Calculated properties

crystal & system & theory & remark & thermochemical threshold energy at 0 K [eV] \\
\hline
gas-phase dissociative electron attachment e⁻ + SiMe3(iBu) → SiMe2(iBu)⁻ + CH3 & - & r2SCAN-D4//ωB97X-D3(BJ) & not checked against measurements & 2.79 \\
the gas-phase dissociative ionization e⁻ + HNO3 → NO3 + H⁺ + 2 e⁻ & parent molecule: nitric acid & PBE0-D3(BJ)//ωB97X-D3(BJ) & - & 17.80 \\
reaction HfF(OH)₃(g) + e⁻ → HfF(OH)₂⁺(g) + OH⁻(g) + e⁻ & - & PBE0-D3(BJ)//ωB97X-D3(BJ) & not checked against measurements & 10.85 \\
gas-phase ion-pair formation e⁻ + Nb(NtBu)Br3 → NbBr3⁻ + NtBu⁺ (rearranged) + e⁻ & - & PBE0-D3(BJ)//ωB97X-D3(BJ) & not checked against measurements; the double hybrid and the other functionals disagree & 9.14 \\
gas-phase ion-pair formation e⁻ + pyridine → C5H4N⁺ (SMILES [c]1ccncc1) + H⁻ + e⁻ & - & CCSD(T)//ωB97X-D3(BJ) & not checked against measurements & 12.50 \\
the gas-phase dissociative ionization e⁻ + In(O)H → InO + H⁺ + 2 e⁻ & - & ωB97M-V//ωB97X-D3(BJ) & not checked against measurements; unsure, as CCSD(T) disagrees & 15.82 \\
Br-atom loss on electron ionization of gaseous HfBr₂ (products: HfBr⁺ + Br + 2 e⁻) & - & PBE0-D3(BJ)//ωB97X-D3(BJ) & not checked against measurements & 11.46 \\
the gas-phase dissociative ionization e⁻ + SnCl2(NMe2)2 → SnCl(NMe2)2⁺ + Cl + 2 e⁻ & - & r2SCAN-D4//ωB97X-D3(BJ) & not checked against measurements; a ground state's spin is unsure & 10.62 \\
the gas-phase ion-pair formation e⁻ + AsH2(NEt2) → AsH2⁻ + NEt2⁺ (rearranged) + e⁻ & - & r2SCAN-D4//ωB97X-D3(BJ) & not checked against measurements & 6.05 \\
process e⁻ + SeH(NH₂) → SeH + NH₂⁻ (dissociative attachment, gas phase) & - & r2SCAN-D4//ωB97X-D3(BJ) & not checked against measurements & 1.67 \\
gas-phase dissociative electron attachment e⁻ + SnMe2(NH2) → SnMe(NH2) + CH3⁻ & - & ωB97M-V//ωB97X-D3(BJ) & not checked against measurements & 1.18 \\
the gas-phase ion-pair formation e⁻ + WCl5(SMe2) → WCl4(SMe2)⁺ + Cl⁻ + e⁻ & - & r2SCAN-D4//ωB97X-D3(BJ) & not checked against measurements & 6.53 \\